DFT results

ordered Sr0.5Ca0.5TiF6 (space group R-3m, No. 166) / PET-MAD-S 1.6 (machine-learned potential) (remark: doubtful: the cell and its end members may not have kept one structure) / energy of mixing from SrTiF6 and CaTiF6 in the R-3m structure -2.499 meV/atom